Computed values

formula & system & theory & remark & result \\
\hline
slab model of the orthorhombic Pca21 ZrO₂ (101) surface (free-standing, 8 cation layers) & polar axis c, with 2 H2O taken up on each face and 1 × (H⁺ taken off on the positive face and H⁺ added on the negative face) per 37 Å² cell & r2SCAN+rVV10 & not checked against measurements & mean metal–OH distance for OH bonded to 3 metal atoms at the positive polar face 2.33 Å; average Bader charge qB of OH bridging 3 cations on the positively polarised face -0.72 e \\
slab model of the orthorhombic Pca21 HfO₂ (101) surface (free-standing, 12 cation layers) & polar axis c, with 3 H2O taken up on each face and 1 × (H⁺ taken off on the positive face and H⁺ added on the negative face) per 36 Å² cell & r2SCAN+rVV10 & not checked against measurements & mean metal–OH distance for OH bonded to 3 metal atoms at the positive polar face 2.24 Å; average Bader charge qB of OH bridging 3 cations on the positively polarised face -0.67 e \\
a free-standing (101) film of 8 cation layers cut from polar orthorhombic (Pca21) Hf0.5Zr0.5O2 & polar axis c, Hf and Zr in alternate planes, with 5 H2O taken up on each face per 37 Å² cell & r2SCAN+rVV10 & not checked against measurements & mean metal–OH distance for OH bonded to 3 metal atoms at the positive polar face 2.27 Å; average Bader charge qB of OH bridging 3 cations on the positively polarised face -0.69 e; mean Bader charge of H2O bound to no cations (at the polarization's positive face) -0.01 e; d_avg(H₂O–cation) for 1-coordinate H₂O at the positive polar surface 2.26 Å; average Bader charge of H₂O coordinated to 1 cation on the positively polarized surface -0.01 e \\